DFT results

| Compound | Case | Functional | Remark | Principal ⁶⁹Ga hyperfine value (smallest in size) [MHz] | Principal ⁶⁹Ga hyperfine value (middle in size) [MHz] | Principal ⁶⁹Ga hyperfine value (largest in size) [MHz] |
|---|---|---|---|---|---|---|
| monoclinic zirconia | defect pair of a Ga-on-Zr substitution and a La-on-Zr substitution (Ga<sub>Zr</sub>–La<sub>Zr</sub>), charge -1, spin 1/2, about C1 symmetry, nucleus: Ga with 5 O at 1.91 to 2.05 Å, part of the defect, 2.89 Å from the atom with the most spin | HSE06 hybrid DFT | this charge is never the stable one; the isotropic part lacks core polarization | -39.0 | -40.1 | -40.6 |
| hexagonal gallium nitride | defect pair of a Mg-on-Ga substitution and a Zn-on-Ga substitution (Mg<sub>Ga</sub>–Zn<sub>Ga</sub>), charge 0, spin 1, about Cs symmetry, nucleus: Ga with 4 N at 1.92 to 1.95 Å, 1.92 Å from the atom with the most spin, mean of 2 alike | HSE06 hybrid DFT | probably depends on the cell's size; the isotropic part lacks core polarization | -52.5 | -52.9 | -54.0 |